DFT results

According to DFT (r2SCAN), Cs2K3NpO6 [C2/m] has a Cs 5p electron count per atom (filled states) of 5.9, a mean energy of the filled cesium 5p states measured from the valence band edge of -7.37 eV, a K 3p electron count per atom (filled states) of 6.0, a mean energy of the filled potassium 3p states measured from the valence band edge of -12.70 eV, a Np 6d electron count per atom (filled states) of 1.8 and a mean energy of the filled neptunium 6d states measured from the valence band edge of -2.53 eV. According to r²SCAN+rVV10, La2Zn2I [R-3m] has an I 5p electron count per atom (filled states) of 5.2 and an I 5p-band center vs. E$_{F}$ (occupied states) of -5.29 eV. At the r²SCAN+rVV10 level, C$_{12}$H$_{9}$ClN$_{2}$O$_{2}$Ru [No. 2] shows a C 2p electron count per atom (filled states) of 2.7, a mean energy of the filled carbon 2p states measured from the valence band edge of -5.33 eV, an O 2p electron count per atom (filled states) of 4.4, a mean energy of the filled oxygen 2p states measured from the valence band edge of -5.95 eV, a Cl 3p electron count per atom (filled states) of 5.6 and a mean energy of the filled chlorine 3p states measured from the valence band edge of -1.00 eV. At the r²SCAN+rVV10 level, the bismuth gallium selenide Bi$_{3}$GaSe$_{6}$ [No. 36] shows a Bi 6s electron count per atom (filled states) of 2.0, a mean energy of the filled bismuth 6s states measured from the valence band edge of -10.13 eV, a Bi 6p electron count per atom (filled states) of 2.3, a Ga 4s electron count per atom (filled states) of 1.0, a mean energy of the filled gallium 4s states measured from the valence band edge of -7.25 eV and a Ga 4p electron count per atom (filled states) of 1.8. At the DFT (r2SCAN) level, ordered HfGa$_{0.5}$Al$_{0.5}$ [No. 38] shows a Hf 5d electron count per atom (filled states) of 3.1, a Hf 5d-band center vs. E$_{F}$ (occupied states) of -1.79 eV, a Ga 4s electron count per atom (filled states) of 1.0, a Ga 4s-band center vs. E$_{F}$ (occupied states) of -7.10 eV, a Ga 4p electron count per atom (filled states) of 2.4 and a Ga 4p-band center vs. E$_{F}$ (occupied states) of -3.01 eV. At the DFT (r2SCAN) level, the manganese cobalt germanide Mn$_{5}$Co$_{6}$Ge [No. 71] shows a Mn 3d electron count per atom (filled states) of 5.8, a Mn 3d-band center vs. E$_{F}$ (occupied states) of -2.18 eV, a Co 3d electron count per atom (filled states) of 7.9, a Co 3d-band center vs. E$_{F}$ (occupied states) of -1.86 eV, a Ge 4s electron count per atom (filled states) of 1.4 and a Ge 4s-band center vs. E$_{F}$ (occupied states) of -9.77 eV. At the DFT (r2SCAN) level, the manganese vanadium sulfide MnV$_{4}$S$_{8}$ [No. 194] shows a Mn 3d electron count per atom (filled states) of 5.3, a mean energy of the filled manganese 3d states measured from the valence band edge of -3.19 eV, a V 3d electron count per atom (filled states) of 3.9, a mean energy of the filled vanadium 3d states measured from the valence band edge of -2.34 eV, a S 3p electron count per atom (filled states) of 4.5 and a mean energy of the filled sulfur 3p states measured from the valence band edge of -3.59 eV. At the DFT (r2SCAN) level, the Sc-Hf-Zr compound Sc$_{3}$HfZr [No. 12] shows a Sc 3d electron count per atom (filled states) of 1.8, a Sc 3d-band center vs. E$_{F}$ (occupied states) of -0.94 eV, a Hf 5d electron count per atom (filled states) of 3.2, a Hf 5d-band center vs. E$_{F}$ (occupied states) of -1.13 eV, a Zr 4d electron count per atom (filled states) of 3.3 and a Zr 4d-band center vs. E$_{F}$ (occupied states) of -1.21 eV. According to DFT (r2SCAN), BaSn$_{4}$(PO$_{4}$)$_{6}$ [No. 148] has a Ba 5p electron count per atom (filled states) of 5.9, a mean energy of the filled barium 5p states measured from the valence band edge of -9.94 eV, a Sn 5s electron count per atom (filled states) of 0.6, a mean energy of the filled tin 5s states measured from the valence band edge of -8.12 eV, a Sn 5p electron count per atom (filled states) of 0.9 and a mean energy of the filled tin 5p states measured from the valence band edge of -5.53 eV. According to r²SCAN+rVV10, C$_{21}$H$_{15}$FO [No. 5] has a F 2p electron count per atom (filled states) of 5.2 and a mean energy of the filled fluorine 2p states measured from the valence band edge of -6.32 eV. According to DFT (r2SCAN), the sodium silver uranium sulfide Na$_{3}$AgU$_{2}$S$_{6}$ [No. 12] has an Ag 4d electron count per atom (filled states) of 9.9, an Ag 4d-band center vs. E$_{F}$ (occupied states) of -3.84 eV, a U 6d electron count per atom (filled states) of 2.4, a U 5f electron count per atom (filled states) of 2.9, a U 5f-band center vs. E$_{F}$ (occupied states) of -1.21 eV and a S 3p electron count per atom (filled states) of 4.7. At the DFT (r2SCAN) level, the La-Co-Ga compound LaCo$_{5}$Ga$_{7}$ [No. 44] shows a La 5d electron count per atom (filled states) of 2.6, a La 5d-band center vs. E$_{F}$ (occupied states) of -3.06 eV, a La 4f electron count per atom (filled states) of 0.2, a La 4f-band center vs. E$_{F}$ (occupied states) of -1.88 eV, a Co 3d electron count per atom (filled states) of 7.8 and a Co 3d-band center vs. E$_{F}$ (occupied states) of -2.57 eV.